Computed values

At the LDA level, AgCuAsO4 (space group I-4, #82) shows a highest spin moment of any atom of 0.423 μ_B.